Calculated properties

* Ti4Pt4Si3Ge (P-43m): MACE-MPA-0 (machine-learned potential) bulk modulus B 174 GPa
* ordered NiGe$_{0.5}$Si$_{0.5}$ (#31): DFT (PBE) density of states within about 0.2 eV of the Fermi energy 0.261 states/eV per atom
* TiMo3Te8 (Pm): PBE+D3(BJ) density of states within about 0.4 eV of the Fermi energy 0.445 states/eV per atom
* GaAlO$_3$ (#161), (11$\bar{2}$0) facet, 7.3 Å film: SevenNet-0+D3(BJ) (machine-learned potential) surface formation energy 1.82 J m⁻²
* PdTeSe (#156), P$_\text{Se}$ center, 25% P: DFT (PBEsol) density of states within about 0.4 eV of the Fermi energy 0.394 states/eV per atom
* BiSbSeTe$_2$ (#8), (010) facet, 4.2 Å film: PBE+D3 electron affinity χ 3.32 eV
* AlAs: DFT (PBEsol) ε$_∞$ (isotropic average) 9.565 [experiment: electronic permittivity 8.16 (zincblende)]
* wurtzite CdS (P63mc), neutral Cd interstitial, 36-atom cell: DFT (r2SCAN) (remark: doubtful) net spin magnetic moment per cell 0.245 μB, largest atomic spin magnetic moment 0.052 μB
* K2TaNbO6 (Fm-3m), neutral O vacancy, 30-atom cell, from the pure elements: DFT (PBEsol) ΔE$_f$ 5.81 eV
* B2 ScRu (Pm-3m), (110) surface, 6.7 Å film: DFT (PBE) (remark: doubtful: it includes the strain energy of another functional's geometry) surface formation energy 1.88 J m⁻²
* L12 Ag$_3$Mg (#221), (111) facet, 9.6 Å film: CHGNet 0.3.0 (machine-learned potential) surface formation energy 0.37 J m⁻²
* Si4Ge2As3P3, sheet: DFT (PBE) heat of formation -0.08 eV/atom
* Li$_2$HCl (#166), (10$\bar{1}$0) facet, 6.7 Å film: revPBE+D3(BJ) VBM depth below vacuum 4.70 eV
* ordered Ta$_{0.6}$Nb$_{0.4}$Si (#71): DFT (PBEsol) heat of formation -0.15 eV/atom
* wurtzite AlP (P63mc), (10-10) surface, 6.7 Å film: MS2 electron affinity χ 3.84 eV
* PdAuSn2 (P-3m1), (11-20) surface, 4.2 Å film: DFT (PBE) (remark: doubtful: it includes the strain energy of another functional's geometry) surface formation energy 0.72 J m⁻²
* Ga2AlAs3 (Imm2), (010) surface, 12.1 Å film: DFT (PBE) (remark: doubtful: it includes the strain energy of another functional's geometry) surface formation energy 0.55 J m⁻²
* rock-salt TaC (Fm-3m), (110) surface, 7.9 Å film: DFT (PBE) density of states within about 0.2 eV of the Fermi energy 0.477 states/eV per atom
* wurtzite GaAs (#186), (10$\bar{1}$0) facet, 13.8 Å film: DFT (PBEsol) VBM depth below vacuum 4.87 eV [experiment: GaAs (F-43m): ionisation energy 5.56 eV]
* Al$_6$Sb$_5$As (#157): DFT (PBEsol) mean atomic volume 28.1 A^3/atom
* NbMoSe$_4$ (#187), Bi$_\text{Se}$ center (next to 3 Mo), 25% Bi: r²SCAN+rVV10 density of states within about 0.4 eV of the Fermi energy 0.675 states/eV per atom
* Zr2CN (P4/mmm), neutral Zr vacancy (next to 2 C and 4 N), 32-atom cell: DFT (PBE) average outward relaxation of the first-neighbor shell around the defect 0.116 Å, largest displacement of a host atom 0.120 Å
* Sr$_2$TiO$_4$ (#69), V$_\text{Ti}^{0}$ center, under -2% of biaxial strain in the (110) plane (on the ordered crystal's own axes), 35-atom cell: DFT (PBE) net spin magnetic moment per cell 4 μB, largest atomic spin magnetic moment 0.532 μB
* Y$_3$Sc$_4$N$_7$ (#160), Zr$_\text{Y}$ center (site 3 of 3), 1 in 9: DFT (PBE) (remark: doubtful: it includes the strain energy of another functional's geometry) ΔE$_{sub}$ -0.86 eV
* 1T-Li$_2$MnO$_2$, (0001) facet, 5.2 Å film: DFT (PBE) largest atomic spin magnetic moment 4.362 μB
* NbMoB4 (Immm): optB88-vdW heat of formation -0.47 eV/atom
* Fe4B3 (C2/c): DFT (PBE) mean atomic volume 8.5 A^3/atom
* Fe$_2$CoNi (#123), (110) facet, 8.2 Å film: DFT (PBE) surface formation energy 1.91 J m⁻²
* In$_2$GaAlSb$_4$ (#160), (11$\bar{2}$0) facet, 9.1 Å film: MACE-MPA-0 (machine-learned potential) surface formation energy 0.40 J m⁻²
* Al$_3$PAs$_2$ (#21), Al$_\text{As}^{0}$ center (site 1 of 3), 24-atom cell: DFT-LDA (remark: doubtful) net spin magnetic moment per cell 0.395 μB, largest atomic spin magnetic moment 0.032 μB
* Ca$_3$ZnCu$_2$O$_6$ (#10), V$_\text{O}^{0}$ center (site 4 of 4), 24-atom cell: DFT (PBE) (remark: doubtful: the average over energy may be far from the value at the Fermi level itself, and can even change the other way) density of states within about 0.4 eV of the Fermi energy 0.116 states/eV per atom
* Sb$_2$SeTe$_2$ (#160): r²SCAN+D4 (remark: doubtful: it includes the strain energy of another functional's geometry) heat of formation -0.16 eV/atom